| Crystal | Symmetry | Case | Method | Remark | Result |
|---|---|---|---|---|---|
| monoclinic hafnia | No. 14 | Ti–N complex (TiHf–NO), energetically preferred configuration in each charge state | DFT-HSE06 | the supercell may bias an open shell's anisotropy; not checked against measurements | (+3/+2) charge transition level above the VBM at -1.5% hydrostatic volume change 1.703 eV; (+3/+2) charge transition level above the VBM at +1.5% hydrostatic volume change 1.828 eV; Fermi level above EV at which the stable charge state changes between +3 and +2, with -2% biaxial strain in the (001) plane 1.681 eV; Fermi level above EV at which the stable charge state changes between +3 and +2, with +2% biaxial strain in the (001) plane 1.906 eV; ε(+3/+2) − E_VBM under [100] uniaxial stress at -1% strain 1.739 eV; ε(+3/+2) − E_VBM under [100] uniaxial stress at +1% strain 1.772 eV |
| wurtzite GaN | P63mc | vacancy of N, in its lowest form at each charge | DFT-HSE06 | not checked against measurements | (+3/+1) charge transition level above the VBM at -1.5% hydrostatic volume change 0.249 eV; (+3/+1) charge transition level above the VBM at +1.5% hydrostatic volume change 0.490 eV; Fermi level above EV at which the stable charge state changes between +3 and +1, with -2% biaxial strain in the (001) plane 0.029 eV; Fermi level above EV at which the stable charge state changes between +3 and +1, with +2% biaxial strain in the (001) plane 0.559 eV; CTL (+3/+1) from the valence band edge at -1% strain, [100] uniaxial loading, most favourable orientation 0.279 eV; CTL (+3/+1) from the valence band edge at +1% strain, [100] uniaxial loading, most favourable orientation 0.393 eV |